compound	space group	system	functional	remark	result
the aqueous cleavage of the Si-Si bond of SiH(SiH3)2-SiH3 (a cluster model of silicon) by HF	-	6 further explicit waters, etchant at 1 mol/L, direct path with no adduct	PBE0-D3(BJ)/SMD//B3LYP-D4	this method missed its lab check; the change with temperature is unreliable	log10 of the Eyring rate per bond in s⁻¹ (80 °C, 1 mol/L of etchant) -7.5
SiHCl3 adsorbed on Si-terminated TaSi2(10-12) precovered with 6.5 I per nm²	-	1.53 nm² cell	r2SCAN+rVV10//rev-vdW-DF2	the same calculation in rev-vdW-DF2 missed its lab check on clean surfaces; the surface itself rearranges; an adsorbed state may be short-lived; the search may have missed a lower arrangement of the layer	adsorption energy (negative if bound) -0.46 eV; change in adsorption energy from the clean surface (positive if weaker) -0.05 eV
TiAl	P4/mmm	L10 structure, in uniaxial strain normal to (100), lateral lattice held	r²SCAN	run without spin, though a magnetic state lies lower at the highest stress; past the first instability in r2SCAN	volume change (at 21% tensile strain) 21.0 %; volume change (at 24% tensile strain) 24.0 %; volume change (at 27% tensile strain) 27.0 %; volume change (at 30% tensile strain) 30.0 %; volume change (at 33% tensile strain) 33.0 %
the reaction Ir(cod)(Cp)* + O* → Ir(cyclo[CCH2CH2CHCHCH2CH2CH])(Cp)* + OH* on Ir(100)	-	cod: 1,5-cyclooctadiene	rev-vdW-DF2	a lower path, on which other bonds change too, may exist; a much lower path may exist	C-H distance in the transition state (breaking bond) 1.28 Å; H-O distance in the transition state (forming bond) 1.35 Å; magnitude of the transition state's imaginary frequency (rigid slab) 982 cm-1; net Bader charge on the adsorbate in the transition state -0.29 e; zero-point correction to the forward barrier -0.14 eV
β-Si3N4(0001) surface terminated with 6.0 NH2 and 6.0 NH per nm²	-	band of the antisymmetric Si-C stretch of CH3 bonded to Si (mixed with the rock of CH3 bonded to Si; skeletal bend at Si bonded to two C and two N; the higher in wavenumber of 2 such; one mode per cell) at the reacting site after the step N-H* + SiMe2(NMe2)2 → N-SiMe2(NMe2)* + HNMe2, 1.5 nm² cell	GGA-PBEsol	not checked against measurements; the product may have lower forms	infrared intensity (per cell, field normal to the surface) 9.8 km/mol
a-In-Zn-O (cation ratio In:Zn = 5:1)	-	O atom (bonded to 2 In and 1 Zn; 2.66 Å from the defect) at an O vacancy holding two H (charge 0; as two H on metals; the missing O was bonded to 3 In; nearest metals In at 2.0 Å, In at 2.3 Å, In at 2.5 Å, Zn at 2.9 Å and In at 3.4 Å)	r²SCAN	not checked against measurements; a learned potential made the glass; with the core hole its sign may differ	initial-state O 1s binding-energy shift (relative to its element's mean in the defect-free film) -0.36 eV; initial-state O 1s binding-energy shift (relative to the same atom without the defect) 0.33 eV
HfO2/SiO2 on Si0.75Ge0.25(001) strained to Si	-	O atom (bonded to 2 Si at 1.61 to 1.63 Å with an angle of 147°; 2.5 Å from the defect's centre; 1.0 Å into the amorphous SiO2 from the Si0.75Ge0.25/SiO2 interface at the channel's upper face) at an O vacancy with added F (charge +1; at the Si0.75Ge0.25/SiO2 interface at the channel's upper face) in a stack	PBEsol ΔSCF on HSE06 geometries	atoms' shifts narrowly missed their lab check; one small model of the interface; the alloy is an ordered stand-in	core-level O 1s binding-energy shift (relative to the same atom without the defect) 0.57 eV; initial-state part of the O 1s shift (relative to the same atom without the defect) 0.73 eV; final-state (screening) part of the O 1s shift (relative to the same atom without the defect) -0.16 eV
H2(a) → 2 H(a) over Rh(211) predosed with O to 7.5 atoms/nm²	-	1.07 nm² cell	rev-vdW-DF2	this method missed its lab check on clean surfaces' barriers; any barrier to entering the layer is left out	energy of the transition state relative to the gas-phase reactant -0.31 eV
gaseous ZnCl2(NCMe)	-	name: (acetonitrile)dichlorozinc	G0W0@ωB97X-D3(BJ)//ωB97X-D3(BJ)	not checked against measurements	binding energy of occupied level 2 (counted from the highest, with levels of like energy grouped) 11.0 eV; binding energy of occupied level 3 (counted from the highest, with levels of like energy grouped) 11.6 eV; binding energy of occupied level 4 (counted from the highest, with levels of like energy grouped) 12.3 eV; binding energy of occupied level 5 (counted from the highest, with levels of like energy grouped) 14.3 eV; binding energy of occupied level 6 (counted from the highest, with levels of like energy grouped) 16.0 eV; binding energy of occupied level 7 (counted from the highest, with levels of like energy grouped) 17.4 eV
cubic C (carbon)	Fd-3m, No. 227	perfect 60° dislocation with an interstitial H at its core,, Burgers vector 1/2⟨110⟩, line along ⟨110⟩, glide plane (111), core structure: glide set, with a 5/7 ring and its core atoms paired along the line, one defect per 10.1 Å of line	r²SCAN	this method missed its lab check in Si	binding energy to the dislocation (positive if they attract, Fermi level 0.06 eV above the valence band) 3.30 eV; binding energy to the dislocation (positive if they attract, Fermi level 3.38 eV above the valence band) 5.00 eV
amorphous form of In2O3	-	O atom (bonded to 4 In; 2.53 Å from the defect) at interstitial H (charge -1; as a hydroxyl; nearest metals In at 2.5 Å, In at 2.6 Å, In at 2.7 Å, In at 2.8 Å and In at 2.9 Å)	r²SCAN	not checked against measurements; a learned potential made the glass; it may ionize in a larger cell; metals trap two of the electrons, and in HSE06 such forms are almost never as stable as charge +1; includes a lasting rearrangement of the glass; without the cell's charged background, about 0.2 eV higher per unit of positive charge; with the core hole its sign may differ	initial-state O 1s binding-energy shift (relative to its element's mean in the defect-free film) -0.18 eV; initial-state O 1s binding-energy shift (relative to the same atom without the defect) -0.36 eV
As dangling bond (backed by two Ga) with S in place of the As near the interface of Al2O3 on As-terminated GaAs(001)	-	0.7 Å into the GaAs from interface 1, the upper As-terminated (001) face of GaAs against Al2O3	HSE	one site in one model; shallow levels aren't counted	stable charge across the gap of GaAs 0.00 e
MoSi2	I4/mmm	Mg migration by the vacancy mechanism, on Si's site, paired with a vacancy of Si	RPBE on r2SCAN geometries	not checked against measurements; activation energies built on it missed their lab check	migration barrier (within the (001) plane) 0.70 eV; upper bound on the migration barrier (in all three dimensions) 1.90 eV; top of the highest hop in which the guest moves (above the lowest guest-vacancy pair) 0.33 eV
single Zr-for-Ni substitution in the outermost atomic layer of the Ni-terminated (100) facet of δ-Ni2Si	-	axes b < a < c	BEEF-vdW on rescaled rev-vdW-DF2 geometries	the same calculation in rev-vdW-DF2 missed its lab check on pure metals	segregation energy (from the like site 4.4 Å deep, negative if this site is favored) -0.65 eV
pristine TiN(100)	-	surface Ti atom (bonded to 5 N, and to F of the adsorbate; 0.1 Å below the adsorbate-free surface's top heavy atom; one of 2 alike) beside intact adsorbed CH2F2, coverage 0.86 per nm²	r2SCAN+rVV10	-	shortest bond length Ti-N 2.01 Å; longest bond length Ti-N 2.12 Å; bond length Ti-F (to the adsorbate) 2.54 Å
unsupported (111) nanosheet comprising 6 cationic layers of orthorhombic Pca21-ZrO2	-	polar axis c, with 1 × (OH⁻ added on the positive face and H⁺ added on the negative face) per 46 Å² cell	r2SCAN on r2SCAN+rVV10 geometries	not checked against measurements	surface energy (mean of both faces, relative to the crystal and free H2O at 0 K) 0.96 J/m2; energy relative to the bulk monoclinic (P21/c) phase and free H2O at 0 K 279.4 meV per cation; energy of the crystal that it was cut from relative to the bulk monoclinic (P21/c) phase 50.0 meV per cation; energy change from the bare film (per pair of charges put on the faces, taking up H2O, negative if favorable) -2.350 eV
cubic ordered AlSb0.125As0.875	F-43m, No. 216	Bi-on-Al substitution, an ordered alloy, on the 16e site with 4 As neighbours at a mean 2.48 Å	HSE	spin-orbit coupling matters here, and is left out; a charge may not be stable	transition level above valence band (+2/+1) 0.19 eV; transition level below conduction band (+2/+1) 1.48 eV
SiC	P63mc	Ta on Si's site at the Si core of the basal 30° Shockley partial, 4H polytype, Burgers vector 1/3⟨1-100⟩, line along ⟨11-20⟩, glide plane (0001), core structure: glide set, with its core atoms paired along the line, one defect per 12.3 Å of line	r²SCAN	this method missed its lab check in Si	binding energy to the dislocation (positive if they attract, Fermi level 0.44 eV above the valence band) 0.74 eV; binding energy to the dislocation (positive if they attract, Fermi level 2.44 eV above the valence band) 1.15 eV
short-circuited Ru(0001)/wurtzite Al0.67Sc0.33N(0001)/Ru(0001) capacitor	-	8 cation planes thick, ordered alloy with zigzag chains of the rarer cation, hcp Ru strained to fit the film, abrupt single-domain model, with 1 N added for each outermost cation at its top interface, polarized away from the top interface	r2SCAN+rVV10	not checked against measurements	out-of-plane polarization in the film's middle as a share of the bulk's 95 %
cubic W (tungsten)	Im-3m, No. 229	Rh randomly substituted for W, 12.0 per 100 lattice sites	r2SCAN on PBEsol geometries	-	rough share of the projected density of states at the Fermi level (on W) 78 %; rough share of the projected density of states at the Fermi level (on Rh) 22 %
a-Ga-Zn-O (cation ratio Ga:Zn = 1:1)	-	O atom (bonded to 3 Ga and 1 Zn; to 3 Ga without the defect; 3.27 Å from the defect) at interstitial H (charge +1; as a hydroxyl; nearest metals Zn at 2.5 Å, Ga at 2.5 Å, Zn at 2.5 Å, Zn at 2.6 Å and Ga at 2.8 Å)	r²SCAN	such values missed their lab check; a learned potential made the glass; includes a lasting rearrangement of the glass; the sign means little, as η is near 1	quadrupole coupling C_Q of ¹⁷O -3.33 MHz; field-gradient asymmetry η 0.91
breakup of surface-bound SiBrCl into an adsorbed SiCl fragment and one bromine adatom on the scandium/silicon-terminated (010) face of ScSi (c the shortest axis, b the longest)	-	-	r2SCAN+rVV10//rev-vdW-DF2	not checked against measurements; a bond is so stretched that an adsorbate may be little more than its pieces	reaction energy (each species adsorbed separately) -1.35 eV
amorphous Al2O3 with a surface OH density of 7.2 nm⁻²	-	C atom (bonded to N and 3 C) of intact adsorbed Ta(NtBu)(NEt2)3, coverage 0.45 per nm²	HSE06 ΔSCF on r2SCAN+rVV10 geometries	its lab check passed, but had no case like this; one small patch, and a learned potential made the glass; the surface is metastable, as it has a lower form; at best metastable, as a reacted form is lower	core-level C 1s binding energy (from the vacuum level of the adsorbate-free surface, calibrated to one measured line) 290.39 eV
amorphous InGaZnO4 surface with 6.9 OH groups per nm²	-	those unreacted O-H bonds that were held in place (2 per cell) around the step O-SiH2(NEt2)* + H2O → O-SiH2(OH)* + HNEt2 (earlier: SiH2(NEt2)2 binds at O-H and loses NEt2 as HNEt2), 1.2 nm² cell	finite-field PBEsol	not checked against measurements; one small patch, and a learned potential made the glass; each bond is taken as a local mode	summed infrared intensity of their stretches (before the step, field normal to the surface) 16 km/mol